A niobium atom occupying a hafnium lattice site paired with a sulfur atom occupying an oxygen lattice site in monoclinic HfO2 [P2_1/c, #14] (charge 0, spin 1/2, on the O site with 3 Hf at a mean 2.08 Å, about C1 symmetry, nucleus: O with 1 Nb at 2.11 Å and 3 Hf at 2.15 to 2.24 Å, 2.11 Å from the atom with the most spin, the higher in isotropic coupling's size of 2 such) was studied in r²SCAN on HSE06 geometries (remark: in a test radical the isotropic part was over 25% off the all-electron value), where its ¹⁷O Fermi contact term equals -5.09 MHz and its uniaxial hyperfine constant b of the oxygen-17 nucleus (A∥ = a + 2b) equals -6.01 MHz.
C on O's site next to F on O's site in α-Al2O3 [R-3c] (charge +1, spin 1, about C1 symmetry, nucleus: O with 4 Al at 1.84 to 2.01 Å, 2.73 Å from the atom with the most spin) was studied in PBEsol on HSE06 geometries (remark: the ground state is unsure), where its ¹⁷O Fermi contact term equals -11.8 MHz, its uniaxial hyperfine constant b of the oxygen-17 nucleus (A∥ = a + 2b) equals -3.94 MHz, its eQV_zz/h at the ¹⁷O nucleus equals 2.23 MHz and its net spin within the atom's Voronoi cell equals 0.051 electrons.